Formula & Space group & System & Theory & Remark & Result \\
\hline
ordered Si₀.₅Ge₀.₂₅Sn₀.₂₅ & #164 & point defect Bi_{Ge}, 1 in 8 & r2SCAN meta-GGA & - & substitution energy 1.24 eV \\
BaCdO₇P₂ & #2 & neutral point defect P_{Cd}, 44-atom cell, from the pure elements & OFR2 & doubtful: it includes the strain energy of another functional's geometry & formation energy 2.96 eV \\
Al₈Mo₂Ti & #8 & neutral point defect V_{Al} (site 8 of 8), 33-atom cell, from the pure elements & DFT (PBEsol) & - & formation energy 2.10 eV \\
In₄Rh₂Sc₃ & #174 & point defect Cd_{In} (12-fold site), 1 in 12 & optB88-vdW & doubtful: it includes the strain energy of another functional's geometry & substitution energy 0.34 eV \\